Simulation summary

crystal	space group	method	remark	computed direct gap E_g,dir [eV]
AlGaIn6N8	P3m1, trigonal	HSE06@PBE	-	1.417
AlAs2Ga2Sb	I-4m2, tetragonal	DFT (PBEsol)	doubtful: the gap is so narrow that the bands may be crossed or inverted	0.069